| compound | system | method | remark | ⁷¹Ga NMR quadrupolar coupling parameter C_Q [MHz] |
|---|---|---|---|---|
| amorphous Ga-Zn oxide (Ga:Zn = 5:1) | Ga atom (bonded to 4 O; 3.43 Å from the defect) at interstitial H (charge +1; as a hydroxyl; nearest metals Ga at 2.3 Å, Zn at 2.4 Å, Zn at 2.8 Å, Ga at 3.0 Å and Ga at 3.3 Å) | HSE06 on r²SCAN geometries | such values missed their lab check; a learned potential made the glass | 25.0 |
| a-In–Ga–Zn–O with cation ratio In:Ga:Zn = 3:2:1 | Ga atom (bonded to 5 O at 1.86 to 2.20 Å), undefected host, quenched structure no. 8 | HSE06 on r²SCAN geometries | such values missed their lab check; a learned potential made the glass; the sign means little, as η is near 1 | -3.3 |
| amorphous indium-gallium oxide (1:5 In:Ga) | Ga atom (bonded to 4 O; 3.39 Å from the defect) at an O vacancy holding one H (charge +1; as H on metal; the missing O was bonded to 1 In and 2 Ga; nearest metals Ga at 2.0 Å, In at 2.1 Å, Ga at 3.0 Å, Ga at 3.1 Å and Ga at 3.6 Å) | HSE06 on r²SCAN geometries | such values missed their lab check; a learned potential made the glass | 22.9 |
| amorphous gallium-zinc oxide (2:1 Ga:Zn) | Ga atom (bonded to 4 O; 3.53 Å from the defect) at an O vacancy with one H 2.0 Å away (charge -1; as H on metal; the missing O was bonded to 2 Ga and 2 Zn; the metals nearest to the vacant site are Ga at 1.5 Å, Zn at 1.6 Å, Ga at 2.0 Å, Zn at 2.7 Å and Zn at 2.8 Å) | HSE06 on r²SCAN geometries | such values missed their lab check; a learned potential made the glass; metals trap two of the electrons | -22.8 |